We ran r²SCAN on La3Rh4Al2 (C2/m) and found that its electrons per atom (filled shells, La 5d) is 2.1, its band centre from the Fermi level (filled shells, La 5d) is -2.35 eV, its electrons per atom (filled shells, La 4f) is 0.2, its band centre from the Fermi level (filled shells, La 4f) is -1.89 eV, its electrons per atom (filled shells, Rh 4d) is 8.4 and its band centre from the Fermi level (filled shells, Rh 4d) is -2.47 eV.
We ran r²SCAN+rVV10 on C6H8Cl2N4O8 (P2_1/c) and found that its electrons per atom (filled shells, C 2p) is 2.8, its band centre from the valence band top (filled shells, C 2p) is -5.11 eV, its electrons per atom (filled shells, H 1s) is 0.6, its band centre from the valence band top (filled shells, H 1s) is -7.71 eV, its electrons per atom (filled shells, O 2p) is 4.7 and its band centre from the valence band top (filled shells, O 2p) is -3.20 eV.
When RbGaAl2Cl8 (R-3) is calculated with r²SCAN+rVV10, the electrons per atom (filled shells, Rb 4p) is 6.0, the band centre from the valence band top (filled shells, Rb 4p) is -9.21 eV, the electrons per atom (filled shells, Ga 4s) is 2.0, the band centre from the valence band top (filled shells, Ga 4s) is -2.06 eV, the electrons per atom (filled shells, Ga 4p) is 0.7 and the electrons per atom (filled shells, Al 3p) is 1.5.
When Sc4NiIr2 (R-3m) is calculated with r²SCAN, the electrons per atom (filled shells, Sc 3d) is 1.9, the band centre from the Fermi level (filled shells, Sc 3d) is -2.27 eV, the electrons per atom (filled shells, Ni 3d) is 8.9, the band centre from the Fermi level (filled shells, Ni 3d) is -1.85 eV, the electrons per atom (filled shells, Ir 5d) is 8.2 and the band centre from the Fermi level (filled shells, Ir 5d) is -2.96 eV.
When Mg4In5Al (P4/m) is calculated with r²SCAN, the electrons per atom (filled shells, In 5s) is 1.4, the band centre from the Fermi level (filled shells, In 5s) is -5.21 eV, the electrons per atom (filled shells, In 5p) is 2.4, the band centre from the Fermi level (filled shells, In 5p) is -3.28 eV, the electrons per atom (filled shells, Al 3p) is 2.7 and the band centre from the Fermi level (filled shells, Al 3p) is -3.06 eV.
We ran r²SCAN on Ni5ZnGa4 (P4/mmm) and found that its electrons per atom (filled shells, Ni 3d) is 9.0, its band centre from the Fermi level (filled shells, Ni 3d) is -2.13 eV, its electrons per atom (filled shells, Zn 3d) is 10, its band centre from the Fermi level (filled shells, Zn 3d) is -7.53 eV, its electrons per atom (filled shells, Ga 4s) is 1.1 and its band centre from the Fermi level (filled shells, Ga 4s) is -7.87 eV.
When Ti3IrN (Imma) is calculated with r²SCAN, the electrons per atom (filled shells, Ti 3d) is 2.7, the band centre from the Fermi level (filled shells, Ti 3d) is -2.43 eV, the electrons per atom (filled shells, Ir 5d) is 7.9, the band centre from the Fermi level (filled shells, Ir 5d) is -3.20 eV, the electrons per atom (filled shells, N 2p) is 4.2 and the band centre from the Fermi level (filled shells, N 2p) is -5.41 eV.
When Ac2ScInO6 (P2_1/c) is calculated with r²SCAN, the electrons per atom (filled shells, Sc 3d) is 1.2, the band centre from the valence band top (filled shells, Sc 3d) is -2.19 eV, the electrons per atom (filled shells, In 5s) is 0.5, the band centre from the valence band top (filled shells, In 5s) is -4.83 eV, the electrons per atom (filled shells, In 5p) is 0.7 and the band centre from the valence band top (filled shells, In 5p) is -2.90 eV.
We ran r²SCAN on LiPbRu2O8 (C2/m) and found that its electrons per atom (filled shells, O 2p) is 4.7 and its band centre from the Fermi level (filled shells, O 2p) is -4.21 eV.
We ran r²SCAN on Ti2ZnO (Cmcm) and found that its electrons per atom (filled shells, Ti 3d) is 2.9, its band centre from the Fermi level (filled shells, Ti 3d) is -2.02 eV, its electrons per atom (filled shells, Zn 3d) is 9.9, its band centre from the Fermi level (filled shells, Zn 3d) is -7.36 eV, its electrons per atom (filled shells, O 2p) is 4.9 and its band centre from the Fermi level (filled shells, O 2p) is -7.61 eV.
We ran r²SCAN on Mg3IrSi3 (C2/m) and found that its electrons per atom (filled shells, Ir 5d) is 8.4, its band centre from the Fermi level (filled shells, Ir 5d) is -3.49 eV, its electrons per atom (filled shells, Si 3p) is 3.5 and its band centre from the Fermi level (filled shells, Si 3p) is -3.81 eV.
We ran r²SCAN on Ca2Au3Al4Si2 (Cmmm) and found that its electrons per atom (filled shells, Au 5d) is 9.6, its band centre from the Fermi level (filled shells, Au 5d) is -5.97 eV, its electrons per atom (filled shells, Al 3p) is 2.4, its band centre from the Fermi level (filled shells, Al 3p) is -3.69 eV, its electrons per atom (filled shells, Si 3p) is 3.4 and its band centre from the Fermi level (filled shells, Si 3p) is -3.32 eV.